First-principles data

formula  space group  measured  functional  formation enthalpy [eV per atom]
Y2Si2O7 (yttrium disilicate)  Pcca, no. 54  -  DFT-PBEsol  -3.23
La4Ni3Ir intermetallic  Pm, no. 6  -  DFT-r2SCAN  -0.40
Ti6O7 (titanium oxide)  Fm-3m, no. 225  -  DFT-r2SCAN  -2.90
Al2TeSe2  Cc, no. 9  -  r2SCAN+rVV10  -0.81
TlScSiSeS3  P21  -  DFT-r2SCAN  -1.20
Hf3Re2In intermetallic  P4/mmm, no. 123  -  DFT-r2SCAN  -0.40
Cr2CoB2 (chromium cobalt boride)  Cmmm, no. 65  -  DFT-r2SCAN  -0.30
Ba5SrIn4O12  Cmmm  -  DFT-HSE06  -2.21
ErPdCu4 intermetallic  F-43m, no. 216  -  DFT-r2SCAN  -0.39
MnZnAs2O7  P2_1/c, no. 14  -  r2SCAN+U  -1.66
TlZr5C4Sb  R3m, no. 160  -  DFT-r2SCAN  -0.83
Nb3Se8Br4  P-1, no. 2  -  r2SCAN+rVV10  -0.79
Na2PbS2  P-3m1  -  DFT-r2SCAN  -1.02
inverse spinel nickel gallate  Imma, no. 74  -  r2SCAN+U+rVV10  -1.85
CsSH  Pnna  CsSH (Pm-3m): formation enthalpy -263.2 kJ/mol  DFT-HSE06  -0.85
MgZnGa4Te8 (magnesium zinc gallium telluride)  P-4, no. 81  -  DFT-r2SCAN  -0.53